Simulation summary

| Crystal | Space group | System | Functional | Remark | Result | measured |
|---|---|---|---|---|---|---|
| Tb4CoAg | F-43m | (331) surface, no spin | DFT (r2SCAN) | - | E_surf 1.13 J/m^2 | - |
| NiTiTeO6 | P312, no. 149 | - | r2SCAN+U | - | largest atomic magnetic moment 1.76 μB; Js 0.00 T; lowest energy among non-FM spin configurations, referenced to FM -4 meV per magnetic atom | - |
| Ta2V2AuC3 (tantalum vanadium gold carbide) | P6_3/mmc, no. 194 | - | DFT (r2SCAN) | - | chroma in the L*a*b* color space 4; L* 79; redness (a*) 3; colour coordinate b* 2; lowest of the three principal plasma energies 1.78 eV; ratio of the second-largest to the largest principal plasma energy 0.74 | - |
| MnAu4 intermetallic | I4/m, no. 87 | (231) surface | DFT (r2SCAN) | - | E_surf 1.11 J/m^2 | - |
| Ba2InSbO6 | Fm-3m | - | DFT (r2SCAN) | - | net spin moment 0.00 μ_B/atom | - |
| Ti2TcIn | P4/mmm | - | isotropic Eliashberg theory in r2SCAN | - | superconducting critical temperature Tc from the isotropic Eliashberg equations 0.0 K | - |
| AgHgSI | P2_12_12_1, no. 19 | - | AMSET without the carriers' screening of phonons (r2SCAN's bands fitted to HSE06's, with spin-orbit coupling) | - | hole mobility at 600 K (AMSET) 0.0 cm²/Vs; AMSET-calculated p-type power factor maximized over carrier concentration at 600 K 1.5 μW/(cm K²); AMSET thermopower at 600 K for 10¹⁹ cm⁻³ hole doping 575 μV/K; ZT_max (p-type, T = 600 K, κph assumed) 0.09; hole mobility μh at 600 K along the second-highest-mobility axis (AMSET) 0.0 cm²/Vs; inverse hole lifetime due to polar phonons in the impurity-free crystal at 600 K 1066.8 per ps | - |
| CaMg3GeN4 | I4_1/a, no. 88 | - | hybrid DFT (HSE06) | - | cell volume per atom 12.7 Å³ per atom | - |
| Pt8In2P (platinum indium phosphide) | P4/mmm, no. 123 | (112) surface | DFT (r2SCAN) | - | E_surf 1.48 J/m^2 | - |
| CsNbB2O6 | Pmn2_1, no. 31 | - | MPB, on r2SCAN with the gap of HSE06 | - | minimum pitch between two waveguides at 450 nm 1085 nm | - |
| beta-gallium(II) selenide | P6_3/mmc, no. 194 | temperature: 300, bands: hse06, carriers: holes, doping: 19 | AMSET without the carriers' screening of phonons (r2SCAN's bands fitted to HSE06's, with spin-orbit coupling) | - | hole mobility at 300 K (AMSET) 107 cm²/Vs; hole mobility μh at 300 K along the second-highest-mobility axis (AMSET) 30 cm²/Vs; Fröhlich scattering fraction for holes in the impurity-free crystal at 300 K 87 %; inverse hole lifetime due to polar phonons in the impurity-free crystal at 300 K 37.9 per ps; hole mobility at p = 10¹⁹ cm⁻³ and 300 K (AMSET) 50 cm²/Vs; AMSET electrical conductivity at 300 K for a hole concentration of 10¹⁹ cm⁻³ 81 S/cm | hole mobility = 60 cm²/(V s) (hexagonal, in the basal plane) |
| Ag2SnTeSe2 | Cmc2_1, no. 36 | - | hybrid DFT (HSE06) | - | calculated energy band gap 0.75 eV | - |
| MgZn3Se4 (magnesium zinc selenide) | I-42m, no. 121 | - | DFT (r2SCAN) | - | fully quasi-harmonic mean linear thermal expansivity at T = 300 K computed with r2SCAN 7.7 ppm/K; proportion of the positive part of the thermal expansion coefficient α at 300 K cancelled by phonons with Grüneisen parameter γ < 0, from the r2SCAN functional 19 % | - |
| SrZn2O3 (strontium zinc oxide) | Cmc2_1, no. 36 | - | hybrid DFT (HSE06) | - | electron complexity factor (HSE06) 1; effective mass m* of electrons along the axis of smallest mass from the HSE06 hybrid functional 0.34 m0; me* (HSE06, heaviest direction) 0.34 m0; smallest HSE06 direct gap between the first and second conduction bands near the band edge 2.7 eV; assured electron complexity factor (HSE06) 1; assured HSE06 electron DOS effective mass 0.33 m0 | - |
| KSeH | R3m, no. 160 | - | HSE06+D3 | - | calculated energy band gap 3.86 eV | - |
| SrSn(AsO4)2 | C2/m | - | hybrid DFT (HSE06) | - | net spin moment 0.00 μ_B/atom | - |
| In2GeS | I-42d | - | r2SCAN+rVV10 | - | min. optical phonon freq. 50 cm^-1; maximum zone-center phonon frequency with LO-TO splitting 273 cm^-1 | - |
| Sc4GeS3 | Cmmm | spin-orbit: if heavy | DFT (r2SCAN) | - | α²F-weighted log-average phonon energy from r2SCAN, including any correction for SOC 23.1 meV; intrinsic London penetration depth from r²SCAN, with any correction for spin-orbit coupling 50 nm; intrinsic coherence length ξ0 (r²SCAN, SOC-corrected where applicable) 4962 nm; λ⟨ω²⟩ (r2SCAN, with any SOC correction) 226 meV²; Bc(0 K) 1 mT | - |
| SrNi2(PO4)2 | P-1, no. 2 | - | r2SCAN+U | - | ρ 4.37 g/cm3; formation energy ΔEcp relative to the most competing phases -6 meV per atom | - |
| antiperovskite Sc3InN | Pm-3m | - | DFT (r2SCAN) | - | ρ 4.96 g/cm3; formation energy ΔEcp relative to the most competing phases -113 meV per atom; cohesive energy 5.12 eV/atom; N(EF) 0.47 per eV per atom | - |
| Ga2SbP | I-42d, no. 122 | - | strained cells' stresses (r2SCAN+rVV10) | - | longitudinal elastic stiffness given to AMSET 131 GPa | - |
| ZnCoF6 (zinc cobalt fluoride) | R-3, no. 148 | - | r2SCAN+U | - | heat of formation -2.07 eV/atom | - |
| Na2ZrS3 | C2/m | - | r2SCAN+rVV10 | - | net spin moment 0.00 μ_B/atom | - |
| Cd2Sn2AsP3 | C2, no. 5 | temperature: 300, mass of: As, mass: 31.0 | Boltzmann equation in the hybrid HSE06, with As's mass set to 31 | - | coherence fraction κC/κL at 300 K (HSE06 phonon BTE, one element's mass changed) 0.33 %; HSE06-BTE ratio of four-phonon to total scattering for heat-conducting modes at T = 300 K, with the mass of one atomic species altered 16.3 %; phonon mean free path at 50% cumulative lattice thermal conductivity at 300 K (BTE, HSE06, one element's mass changed) 328.4 nm; lattice thermal conductivity along the a axis at 300 K from the Boltzmann transport equation using HSE06, with the mass of one element altered 17.88 W/mK; HSE06 phonon thermal conductivity in the b direction at 300 K from Boltzmann transport theory with one element's mass artificially altered 15.65 W/mK; HSE06 phonon thermal conductivity in the c direction at 300 K from the Boltzmann transport equation with the mass of one atomic species changed 17.08 W/mK | - |
| double perovskite Sr2ScTaO6 | P2_1/c, no. 14 | - | DFT (r2SCAN) | - | cell volume per atom 13.1 Å³ per atom | - |
| wurtz-stannite Ag2CdGeS4 | - | temperature: 300 | hybrid DFT (HSE06) | - | lattice thermal conductivity along the most conductive direction at 300 K from the Boltzmann transport equation with HSE06 1.29 W/mK; average isotopically pure lattice thermal conductivity at 300 K (BTE, HSE06) 1.17 W/mK; relative contribution of four-phonon processes to the scattering of heat-carrying modes at 300 K, from the Boltzmann transport equation with HSE06 24.0 %; MFP below which phonons contribute 50% of κ_lat at 300 K (HSE06, BTE) 66.4 nm; 300 K lattice thermal conductivity (LTC) along a from the Peierls–Boltzmann equation using HSE06 1.29 W/mK; lattice thermal conductivity κb at 300 K from HSE06 BTE calculations 0.99 W/mK | - |
| Ba2Ca2Bi2S (barium calcium bismuth sulfide) | I4/mmm, no. 139 | - | hybrid DFT (HSE06) | - | calculated minimum vertical gap between the valence and conduction bands 1.02 eV; ρ 5.24 g/cm3; formation energy ΔEcp relative to the most competing phases -26 meV per atom | - |
| Cu2HfIn intermetallic | Fm-3m, no. 225 | - | the Boltzmann equation for a metal (r2SCAN, scaled by Ziman's formula, with PBEsol's spin-orbit correction) | - | phonon contribution to the electrical resistivity at 77 K (Ziman formula) 2.57 μΩ·cm | - |
| Sr3Al2Ge4 (strontium aluminum germanide) | C2/m, no. 12 | - | DFT (r2SCAN) | - | bulk modulus 51 GPa | - |
| Sc3GeN2 | P6_3/mmc, no. 194 | - | DFT (r2SCAN) | - | r2SCAN resistivity of a square wire of width 8 nm at 300 K, including any spin-orbit correction 40.7 μΩ·cm; electron transport relaxation time τtr at 300 K (Drude model, r2SCAN, incl. any SOC correction) 11.1 fs; phonon-limited resistivity at 77 K from the Ziman formula (r2SCAN, including any spin-orbit correction) 6.84 μΩ·cm; unscreened plasma frequency (r2SCAN, spin-orbit corrected where applicable) 3.64 eV; temperature coefficient of the phonon-limited resistivity at 300 K (r2SCAN, with any spin-orbit correction) 0.356 % per K; resistivity anisotropy ρ_max/ρ_min 9.51 | - |
| Cs2Bi8Se13 (cesium bismuth selenide) | P2_1/m, no. 11 | - | r2SCAN+rVV10 | - | shear modulus of elasticity 18 GPa; elastic modulus (E) 45 GPa | - |
| ErBO3 | C2/c | - | DFT (r2SCAN) | 4f moments left out | net spin moment 0.00 μ_B/atom | - |